DFT results

At the B2GP-PLYP-D3(BJ)//ωB97X-D3(BJ) level, gas-phase dissociative attachment (e + Ta(SH)5 → SH⁻ + Ta(SH)4) (remark: not checked against measurements) shows a thermodynamic energy threshold E_thr at 0 K of 0.51 eV.
At the PBE0-D3(BJ)/SMD//B3LYP-D4 level, the aqueous cleavage of the Si-O bond of Si(NHSiH3)2(OH)-OSiH3 (a cluster model of silicon oxynitride) by acid hydrolysis with H3O⁺ (3 further explicit waters, etchant at 1 mol/L, associative path) (remark: this method missed its lab check) shows a free energy of the pre-reaction complex with respect to the isolated reactants at 25 °C of 21.2 kJ mol⁻¹, a Gibbs free energy of the first transition state (Si-O bond formation) relative to the separated reactants at 25 °C of 52.5 kJ mol⁻¹, a Gibbs free energy at 25 °C of adduct intermediate Int1 referenced to the infinitely separated reactants of 31.9 kJ mol⁻¹, a TS2 free energy vs. free reactants (3 H transfers, 25 °C) of 57.0 kJ mol⁻¹, a relative Gibbs energy of the adduct INT2 (25 °C, separated reactants as zero) of 4.8 kJ mol⁻¹ and a G(TS3, Si-O forming) − G(separated reactants) at 25 °C of 53.4 kJ mol⁻¹.
At the RPBE ΔSCF on r2SCAN+rVV10 geometries level, a C atom (bonded to H, O and C) of intact adsorbed MeCHO on pristine Cu(111) (coverage 1.14 per nm²) (remark: not checked against measurements) shows a core-level C 1s binding-energy shift (relative to C bonded to H, O and C in gaseous MeCHO, after adding the adsorbate-free surface's work function) of -3.58 eV.
According to r2SCAN+rVV10, zinc blende Al0.67Sc0.33N with Be on 12.5% of the cation sites and compensating vacancies on 4.17% of the N sites (stress-free, one quasi-random Al26Sc16Be6N46 cell) has a N effective coordination number of 3.6 and a mean bond length around N of 1.907 Å.
At the transition-state theory on r2SCAN+rVV10 with rev-vdW-DF2's prefactor level, Fe adatom on bare TiN(111), Ti-terminated (remark: this method missed its lab check on barriers; functionals disagree on its spin; the slab's magnetism may be an artefact; only a scale, as the barrier is under 3 kT) shows a single-path hopping rate in the most favorable direction at 250 °C of 1.3e+11 s⁻¹ and a single-path hopping rate in the most favorable direction at 400 °C of 2.4e+11 s⁻¹.
According to HSE06 (relaxed in HSE06), one Cl atom replacing one O atom in amorphous Ga-Zn oxide (Ga:Zn atomic ratio 2:1) (at an O site originally bonded to Ga at 1.82 Å, Ga at 1.84 Å, Zn at 1.95 Å, Fermi level at the conduction band minimum, against ½Cl2 and ½O2) (remark: a learned potential made the glass; not checked against measurements; one site in one model; includes a lasting rearrangement of the glass) has a formation energy of the defect in the +1 charge state of 2.99 eV and a formation energy of the defect in the -1 charge state of 3.72 eV.
At the ωB97M(2)//PBE0-D3(BJ) level, the gas-phase reaction [In(SH)3]2 → 2 In(SH)3 (remark: not checked against measurements) shows a ΔH_298K of dissociation of 117.3 kJ mol⁻¹.
According to transition-state theory on optB88-vdW//r2SCAN+rVV10, the reaction C4H11OSi* + H* → C4H12OSi at a full inhibitor layer of butylsilane (bound by SiH3(nBu) + H* → SiC4H11* + H2; 2.7 per nm²) on OH-terminated amorphous Al2O3 (7.2 OH nm⁻²) (1.11 nm² cell) (remark: r2SCAN+rVV10 missed its lab check on layers' densities and losses; one patch of a glass that a learned potential made; the reference surface relaxed to a lower form; the slab has a lower form) has an Arrhenius activation energy for the forward reaction (250 °C) of 0.32 eV, a log10[k₊ (s⁻¹)] for the forward reaction at 250 °C of 9.9, a log10 of the reverse rate constant in s⁻¹ at 250 °C of 12.2, an Arrhenius-form activation energy for release of the gaseous product from the surface at 250 °C of 1.45 eV and a log10[k_des(product) (s⁻¹)] at 250 °C of 4.7.